RbLi2InCl6 [R-3] / GGA-PBEsol / K_0: 16 GPa
In2Ga3As2Sb3 [R3m] / HSE06 / computed band gap: 0.00 eV
tetragonal LaBiO2Te [I4mm] / GGA-PBEsol / directionally averaged hole effective mass (harmonic mean): 0.540 m_0 / arithmetic mean of the Voigt and Reuss shear moduli: 33.60 GPa / E_VRH: 87.49 GPa / c11: 152.1 GPa / c12: 51.91 GPa
Ba2Au2CoO2Se2 [I4/mmm] / HSE06 (remark: doubtful: it relaxed to a cell whose proportions differ from the given one's by over 8%) / ΔE_f: -1.38 eV per atom